compound & symmetry & system & functional & remark & result \\
\hline
tetragonal MgZnO$_2$ & I$\bar{4}$2d, No. 122 & +0.75% biaxial strain in the (001) plane & LDA & - & V/N 11.6 Å3/atom \\
tetragonal Mn$_2$Co$_4$GeSb & P4/mmm, No. 123 & - & PET-OMat-S (machine-learned potential) & - & V/N 12.7 Å3/atom \\
monoclinic In$_4$GaP$_2$Sb$_3$ & C2, No. 5 & - & PET-OMat-S (machine-learned potential) & - & G$_H$ 22.92 GPa; VRH Young's modulus 60.34 GPa; polycrystalline Poisson's ratio ν (Hill average) 0.317; longitudinal sound velocity v$_l$ (polycrystalline) 3.636 km s⁻¹; transverse sound velocity v$_t$ of the polycrystalline aggregate 1.884 km s⁻¹; Debye temperature from elastic wave velocities 215.9 K \\
LaCuSTe & R-3m & - & PBEsol & - & harmonic mean of the directional hole effective masses 0.474 m_e \\
tetragonal Pd$_3$Ag$_2$ & P4/mmm, No. 123 & +2% biaxial strain in the (001) plane, other dimensions held & r2SCAN+SOC & - & density of states N(E) averaged over approximately E$_F$ ± 0.2 eV 0.776 states/eV per atom \\
trigonal Ba$_2$SrZr$_2$PbO$_9$ & P$\bar{3}$m1, No. 164 & - & G0W0+BSE & - & binding energy E$_{bind}$ of the lowest momentum-direct exciton 0.885 eV; first bright exciton energy E$_X$ 4.294 eV; RI at 589 nm (incl. excitons) 2.186 \\
monoclinic HgPbZnCdS$_4$ & Cm, No. 8 & - & HSE06 & - & crystal density 5.761 g/cm^3; mean nearest-neighbor separation 2.489 Å; lattice parameter a 14.40 Å; cell length b 4.085 Å; length of lattice vector c 7.015 Å; cell angle beta (conventional cell) 94.12 ° \\
tetragonal MnFe$_4$Co$_4$Ni & P4mm, No. 99 & - & PET-OMat-S (machine-learned potential) & - & bulk modulus K 133 GPa \\
monoclinic Pb$_3$HgTe$_4$ & C2/c, No. 15 & P1 order with 42% unlike pairs & PET-OMat-S (machine-learned potential) & - & bulk modulus K 22 GPa \\
tetragonal Fe$_5$Al$_4$Si & P4/mmm, No. 123 & - & PET-OMat-S (machine-learned potential) & - & bulk modulus K 176 GPa \\
Pb3Sc2O6 & I4/mmm & - & DD-RSH-CAM & - & calculated band gap 2.51 eV \\
La4Ge2SSe & Cmmm & - & PBEsol & without LO-TO splitting & highest phonon wavenumber at q = 0 (without LO–TO splitting) 218 1/cm \\
tetragonal Ba$_3$ScAlO$_6$ & I4mm, No. 107 & - & r2SCAN & - & energy per atom referenced to the Cmcm atomic arrangement 48.80 meV/atom \\
Ti3Se4 & C2/m & at 6 GPa & PBEsol & - & longest Ti bond length in the first coordination shell 2.641 Å; ΔV/V -6.005 % \\
In3PAs2 & I-4m2 & - & r2SCAN & - & bulk modulus K 61 GPa \\
Ta4Ir5Sb5 & I-4 & - & MACE-MPA-0+D3(BJ) (machine-learned potential) & - & stiffness matrix element C44 34.47 GPa; polycrystalline Poisson's ratio ν (Hill average) 0.416; longitudinal sound velocity v$_l$ (polycrystalline) 4.098 km s⁻¹; transverse sound velocity v$_t$ of the polycrystalline aggregate 1.552 km s⁻¹; Debye temperature from elastic wave velocities 190.9 K \\
monoclinic Ir$_3$AgCu$_4$ & Cm, No. 8 & - & SOGGA & - & calculated band gap 0.00 eV \\
Zr4Fe2Pt2SbAs3 & C2 & -4.5% biaxial strain in the (100) plane & HSE06 & - & calculated band gap 1.54 eV \\
PbVO3 & Pnma & on the lattice of CaVO3 & PBEsol & - & G$_H$ 125.4 GPa; VRH Young's modulus 329.3 GPa; polycrystalline Poisson's ratio ν (Hill average) 0.313; longitudinal sound velocity v$_l$ (polycrystalline) 6.884 km s⁻¹; transverse sound velocity v$_t$ of the polycrystalline aggregate 3.588 km s⁻¹; Debye temperature from elastic wave velocities 546.9 K \\
monoclinic Se$_2$Br & C2/m, No. 12 & on the lattice of Se2Cl & rev-vdW-DF2 & - & mean nearest-neighbor separation 2.582 Å; mean distance between the bromine site and the 2 closest atoms 2.742 Å \\
monoclinic Hf$_2$PdSi$_2$ & C2/m, No. 12 & - & r2SCAN & - & density of states N(E) averaged over approximately E$_F$ ± 0.2 eV 0.371 states/eV per atom \\
rhombohedral CoHgF$_2$ & R$\bar{3}$m, No. 166 & spins parallel & vdW-DF2 & - & magnetic moment 0.69 μB/atom \\
CaTiPb2O6 & F-43m & - & HSE06 & - & crystal density 7.538 g/cm^3; mean nearest-neighbor separation 2.136 Å; lattice parameter a 8.078 Å; mean distance between the calcium site and the 12 closest atoms 2.857 Å \\
cubic Hf$_6$SnSi & Pm$\bar{3}$, No. 200 & - & r2SCAN+rVV10 & - & density of states N(E) averaged over approximately E$_F$ ± 0.2 eV 1.121 states/eV per atom \\
orthorhombic Cd$_3$GeS$_3$Te & Amm2, No. 38 & -3% biaxial strain in the (001) plane & HSE06 & - & lattice parameter a 4.040 Å; cell length b 9.131 Å; length of lattice vector c 11.37 Å; crystal density 5.017 g/cm^3; mean nearest-neighbor separation 2.571 Å; shortest Te–X distance (X in the first shell) 2.772 Å \\
HfTiVTa₂C₅ & Pm & - & HSE06 & - & calculated band gap 0.00 eV \\
tetragonal Pb$_5$Se$_4$Te & I4/m, No. 87 & - & PBEsol & - & bulk modulus K 51 GPa \\
Au3GaSbBi & P21/m & - & PBEsol & - & density of states N(E) averaged over approximately E$_F$ ± 0.4 eV 0.373 states/eV per atom \\
tetragonal Hf$_2$MoPt & P4/mmm, No. 123 & - & PET-OMAD-S (machine-learned potential) & - & G$_H$ 61.16 GPa; VRH Young's modulus 163.9 GPa; stiffness matrix element C11 238.4 GPa; stiffness matrix element C12 154.0 GPa; stiffness matrix element C13 118.0 GPa; stiffness matrix element C33 276.3 GPa \\
trigonal K$_3$BiAs$_6$Se$_{12}$ & P$\bar{3}$, No. 147 & -1% uniaxial strain along [1-100] & PBEsol & doubtful & harmonic mean of the directional hole effective masses 1.318 m_e \\
rhombohedral BaZrN$_2$ & R$\bar{3}$m, No. 166 & +0.8% biaxial strain in the (10-10) plane & r2SCAN & - & E(ε) − E(0) 1.995 meV/atom; average of the two in-plane principal stresses (tension taken as positive) 2.672 GPa \\
rhombohedral InGa$_2$BSb$_4$ & R3m, No. 160 & - & HSE06 & - & density of states N(E) averaged over approximately E$_F$ ± 0.2 eV 0.035 states/eV per atom \\